Simulation summary

formula	space group	system	functional	remark	result
ZrSiO4	I41/amd	N on O's site next to a vacancy of O, charge -1	DFT-r2SCAN	such values missed their lab check	initial-state Si 2p core-level shift ΔE_B with respect to the perfect crystal for the atom at 2.5 Å from the defect centre -0.81 eV; initial-state E_B(defective) − E_B(pristine) for O 1s, averaged over 4 atoms 2.7 Å from the defect center -0.33 eV; initial-state Si 2p core-level shift ΔE_B with respect to the perfect crystal for the atom at 2.8 Å from the defect centre -0.72 eV; initial-state O 1s core-level shift ΔE_B with respect to the perfect crystal for the atom at 3.0 Å from the defect centre -0.46 eV; initial-state O 1s core-level shift ΔE_B with respect to the perfect crystal for the atom at 3.2 Å from the defect centre -0.47 eV; initial-state E_B(defective) − E_B(pristine) for O 1s, averaged over 2 atoms 3.3 Å from the defect center -0.26 eV
HfSiO4	I41/amd	yttrium-on-hafnium substitution paired with hydrogen in an interstitial position (Y_Hf–H_i), charge 0	DFT-r2SCAN	such values missed their lab check; the frozen core may make Si's shifts 10 to 20% too large	initial-state Si 2p core-level shift ΔE_B with respect to the perfect crystal for the atom at 2.9 Å from the defect centre 0.51 eV; initial-state Si 2p core-level shift ΔE_B with respect to the perfect crystal for the atom at 3.6 Å from the defect centre 0.17 eV